Calculated properties

| formula | symmetry | case | functional | remark | calculated total in-gap energy width of surface states [eV] | calculated energy by which filled surface states extend into the bandgap [eV] | calculated intrusion of empty surface bands into the bulk gap [eV] |
|---|---|---|---|---|---|---|---|
| SiO(SO4) | P212121 | - | a search for surface states (r²SCAN) | - | 1.14 | 1.14 | 0.00 |
| CdBeTe2 | Pna21 | - | a search for surface states (r²SCAN+rVV10) | may differ on a face or cut of like energy | 0.00 | 0.00 | 0.00 |
| Si$_2$N$_2$Te | Cmc2$_1$ | - | a search for surface states (r²SCAN) | - | 0.26 | 0.00 | 0.26 |
| Mg9Sb2AsN3 | Cmmm | - | a search for surface states (r²SCAN+rVV10) | may differ on a face or cut of like energy | 0.18 | 0.00 | 0.18 |
| h-MgO | - | - | a search for surface states (r²SCAN) | - | 0.17 | 0.00 | 0.17 |
| Cd$_2$SiTe$_4$ | I$\bar{4}$ | - | a search for surface states (r²SCAN+rVV10) | - | 0.42 | 0.39 | 0.04 |
| TlGaTe$_2$ | C2 | - | a search for surface states (r²SCAN) | a learned potential puts a cut that couldn't be used 0.13 J/m² lower | 0.12 | 0.12 | 0.00 |
| CaAl$_3$BO$_7$ | P$\bar{1}$ | - | a search for surface states (r²SCAN) | - | 0.94 | 0.90 | 0.04 |
| ordered CuAlTe$_{1.5}$Se$_{0.5}$ | C2 | face: (1 0 1) | a search for surface states (r²SCAN) | - | 0.57 | 0.05 | 0.52 |
| MgSiAs$_2$ | Pna2$_1$ | - | a search for surface states (r²SCAN) | may differ on a face or cut of like energy | 0.28 | 0.00 | 0.28 |
| Sm$_3$AsS$_3$ | R3c | - | a search for surface states (r²SCAN+rVV10) | may differ on a face or cut of like energy; 4f levels left out | 0.63 | 0.63 | 0.00 |
| AgMgBeAlTe$_4$ | Pc | face: (1 0 0) | a search for surface states (r²SCAN+rVV10) | may differ on a face or cut of like energy | 0.24 | 0.00 | 0.24 |
| In$_2$Si$_2$O$_7$ | C2/m | - | a search for surface states (r²SCAN) | - | 0.65 | 0.29 | 0.36 |
| SrSi$_4$O$_9$ | Ama2 | - | a search for surface states (r²SCAN) | - | 0.37 | 0.29 | 0.08 |
| chalcopyrite CuAlTe$_2$ | - | - | a search for surface states (r²SCAN+rVV10) | may differ on a face or cut of like energy | 0.64 | 0.00 | 0.64 |
| Ga$_3$AsSe$_3$ | Pmm2 | - | a search for surface states (r²SCAN+rVV10) | - | 0.00 | 0.00 | 0.00 |